Computed values

We ran RPBE//rev-vdW-DF2 on the bond scission of adsorbed COOH that gives COH* and O* on ruthenium (101̄5) (remark: not checked against measurements) and found that its reaction energy at infinite separation of the adsorbed species is -0.27 eV. We ran optB88-vdW//rev-vdW-DF2 on the bond scission of adsorbed CH₃CH that gives CH₃C* and H* on cobalt (0001) (remark: not checked against measurements) and found that its reaction energy at infinite separation of the adsorbed species is -0.58 eV. We ran optB88-vdW//rev-vdW-DF2 on the step in which adsorbed CH₃OH and adsorbed Cl react to give adsorbed CH₃O and adsorbed HCl on Ir(111) (remark: not checked against measurements) and found that its reaction energy at infinite separation of the adsorbed species is 1.28 eV. When H₂O* dissociation to OH* and H* on the Al/Ni-terminated NiAl(110) surface at a preadsorbed O coverage of 10.7 nm⁻² (0.94 nm² cell) is calculated with optB88-vdW//rev-vdW-DF2 (remark: not checked against measurements; the surface itself rearranges; an adsorbed state may be short-lived), the reaction energy at infinite separation of the adsorbed species is -0.40 eV. We ran optB88-vdW//r²SCAN+rVV10 on the reaction GaMe3 → GaMe2* + Me* (GaMe3 = trimethylgallium) at a full inhibitor layer of (dimethylamino)trimethylsilane (bound by SiMe3(NMe2) → SiC5H14N* + ½ H2; 2.0 per nm²) on clean Mo(110) (1.54 nm² cell) (remark: not checked against measurements; the inhibitors move aside, over an unknown barrier) and found that its reaction energy to the adsorbed products, relative to the separated reactants is -1.62 eV. We ran HSE06-D3(BJ)//r²SCAN+rVV10 on the reaction Hf(NMe2)4 → HfC8H24N4(H)* (in which the surface's O-H bond parts, with what it took from the surface in brackets; Hf(NMe2)4 = tetrakis(dimethylamido)hafnium) at a full inhibitor layer of pivalic acid (bound by tBuCOOH + OH* → C5H9O2* + H2O; 3.3 per nm²), less one molecule per cell, on amorphous HfO₂ film surface with an areal OH density of 6.7/nm² (1.19 nm² cell) (remark: not checked against measurements; a product has no bond to the surface, and might desorb; one patch of a glass that a learned potential made) and found that its reaction energy to the adsorbed products, relative to the separated reactants is -0.68 eV. We ran rev-vdW-DF2//r²SCAN+rVV10 on the etch step (*Si)SiF3 + HF(g) → *SiH + SiF4(g) (HF breaking the last Si-Si back bond; once the site has reacted with 2 F2) on F-Si(110) surface with each top Si atom singly terminated (1.25 nm² cell) (remark: not checked against measurements; may include the relief of strain in an etched pit) and found that its ΔE_rxn with reactants and products at infinite separation is -2.47 eV, its adsorbed product complex energy with respect to the isolated reactants is -2.58 eV and its desorption energy of the gas-phase product is 0.11 eV. We ran RPBE//rev-vdW-DF2 on the bond scission of adsorbed CH₃C(CH)NH₂ that gives CH₃C(C)NH₂* and H* on rhodium (111) (remark: not checked against measurements) and found that its reaction energy at infinite separation of the adsorbed species is -0.14 eV.